Compound & Symmetry & System & Method & Remark & Result \\
\hline
free-standing (101) slab of polar orthorhombic (Pca21) Hf0.5Zr0.5O2 with 8 cation layers & - & polarization along c, alternating Hf and Zr planes, 1 O replaced by NH per 37 Å² cell on each surface & HSE06 on r²SCAN+rVV10 geometries & not checked against measurements; it may have no barrier to the lower form; sensitive to the arrangement of H; only metastable & E_vac(P+ face) − E_vac(P− face) -1.69 eV \\
δ-ZnCl2 (100) slab & - & reaction Zn(py)* + pyridine(g) → Zn(py)2* (py = pyridine) at a top Zn atom (originally bonded to 4 Cl), periodic surface cell, 1.82 nm² in area & HSE06-D3(BJ)//r²SCAN+rVV10 & not checked against measurements & reaction energy of ligand uptake -0.83 eV \\
OH-bearing amorphous Al2O3 in reconstructed form, with OH exchanged for Cl at 5.4 per nm² & - & recoil ejection of AlCl from the surface, kick along the outward normal to the group fragment of 1 Al and 1 Cl as a whole with ligands that it shared with its neighbours, which has 3 Al-O and 1 Cl-Al bonds to the surface and whose Al lies 3.80 Å below the highest atom, 1.11 nm² cell at 0 K & r²SCAN+rVV10 on r²SCAN geometries & not checked against measurements; a learned potential made the glass & frozen-atom removal energy (to take neutral fragment of 1 Al and 1 Cl far away with every atom frozen) 12.59 eV \\
pristine GaAs(110) after adsorption of 6.7 HCl/nm² & - & periodic surface cell, 1.35 nm² in area & HSE06//r²SCAN+rVV10 & a rebuilt layer, which a real surface needn't reach; r2SCAN+rVV10 missed its lab check on level shifts & valence-band maximum (VBM) of the upper half-slab on the absolute vacuum scale -4.98 eV; conduction band minimum of the slab's upper half relative to vacuum -2.91 eV \\
Sc2O3 in non-crystalline form & - & one Kr atom, at one cell's bottleneck, in a ring of 4 Sc and 4 O atoms, centred 1.62 Å from the nearest atom of the undisturbed glass, closest contact Kr to O 2.41 Å & r²SCAN+rVV10 & not checked against measurements; a learned potential made the glass; bonds of the glass change; a lower path may be missing & permeation energy barrier ΔE_perm (top of the easiest pathway through the glass, with the free gas as zero) 6.03 eV; diffusion energy barrier ΔE_diff (top of the easiest pathway through the glass, with the lowest-energy site as zero) 3.07 eV; zero-point vibrational energy correction to the permeation barrier height 0.03 eV \\
O-doped Si3Ge (P-4m2, 6.25% of Ge sites substituted, 7.5×10²⁰ cm⁻³) & - & ordered alloy, periodic array of neutral dopants, at the undoped r2SCAN lattice, site symmetry mm2, no spin-orbit coupling & TASK on r²SCAN geometries & not checked against measurements & conduction-band velocity normalised to the undoped value, after correction for supercell folding, at the energy to which one electron per dopant would fill the band 0.91; spectral weight retained by the unfolded CB at the energy that one electron per dopant would fill it to 82 %; fraction of conduction-band weight on oxygen at the level one electron per dopant would fill to 1.5 %; projected weight of the undoped conduction band on the atom to be replaced, at the level one electron per dopant would reach 1.6 % \\
free-standing wz-GaN(10-10) (bulk space group P6_3mc, thickness of 6 cation layers) & - & bare 2×1 supercell of 33 Å² with 1 Sc substituting for Ga, dopants at mid-film & PBEsol on r²SCAN+rVV10 geometries & not checked against measurements & solution energy (taking up rock-salt ScN and giving off wurtzite GaN) 1.078 eV per Sc; absolute change in vacuum-level offset upon doping 0.07 eV \\
vacancy-compensated 12.5 cation% Al-doped ZrO2 in the polar Pca21 structure (3.12% of O sites vacant, dopants grouped on neighbouring cation sites) & - & free of stress, Zr28Al4O62 per cell, easiest unconstrained route found for 180° polarization switching in 32 formula units & r²SCAN+rVV10 & - & cell volume per cation at the saddle point 33.33 Å³; computed E_gap (at the transition state) 3.80 eV \\
substitutional Pd at the Rh site 0.2 Å below the Al/Rh-terminated RhAl(110) surface & - & - & RPBE on rescaled rev-vdW-DF2 geometries & the same calculation in rev-vdW-DF2 missed its lab check on pure metals & Pd-for-Rh substitution energy vs. solid palladium and rhodium -0.04 eV; energy change on moving the impurity to this site from an equivalent site 4.3 Å below the surface -0.63 eV \\
ZrB2 & P6/mmm & Bi migration by the vacancy mechanism, on Zr's site, paired with a vacancy of Zr & optB86b-vdW on r²SCAN geometries & not checked against measurements; may not be converged with the cell's size & impurity–vacancy binding energy (positive if attractive) 0.51 eV \\
N vacancy near the interface of SiO2 on Si3N4 (model 2) & - & at a depth of 6.3 Å in amorphous Si3N4 from interface 2, 3-fold coordinated by Si & r²SCAN & one site in one model; the defect moves or rebonds away from this site; not converged with the cell's size; the same calculation in HSE06 missed its lab check & U_eff (q = -1) 1.31 eV; U_eff (q = -2) 0.07 eV \\
tetragonal MgZnSe2 & P-4m2 & Ge dopant on a Se site, chemically ordered alloy & DD-RSH-CAM & - & ZPL position for electron capture by a center of charge +1 2.25 eV; Franck–Condon relaxation energy on electron trapping by the +1 charge state 0.64 eV; ⟨ħω⟩ (e⁻ capture, initial q = +1) 22 meV; lower bound on the HR factor for electron capture at charge +1 29.0; classical ΔEb for nonradiative electron capture at charge +1 1.02 eV; luminescence peak if a centre of charge +1 captures an electron radiatively 1.61 eV \\